First-principles data

[PW91] GaInAsP (I2_12_12_1, #24) (remark: doubtful: it includes the strain energy of another functional's geometry): ΔH_mix relative to InGaAs2 (P-4m2) and InGaP2 (P-4m2) = 4.362 meV atom⁻¹